Calculated properties

| compound | system | functional | remark | result |
|---|---|---|---|---|
| amorphous LaAlO3 | reaction La-O + H2 → La-H + H-O of one molecule with one La-O bond, at one 2.68 Å bond picked as typical, with the attacked La bonded to 6 O, and the leaving O to 1 Al and 3 La at angles of 92°, 100° and 141° to the bond | r2SCAN+rVV10 | a learned potential made the glass; the attacked bond doesn't fully break | calculated transition-state band gap at Γ 3.49 eV; calculated HOMO–LUMO gap of the product cell at Γ 3.58 eV |
| a-WO₃ | reaction W-O + HBr → W-Br + H-O of one molecule with one W-O bond, one site chosen for a low-lying TS, d(W–O) = 2.02 Å, ∠W–O–W = 145°, 5 O on the attacked W, 2 W on the leaving O | PBE0-D3(BJ) on r2SCAN+rVV10 geometries | a learned potential made the glass; its cells are open ones, with large voids | calculated band gap E_g at Γ of the pristine host (no molecule present) 4.34 eV |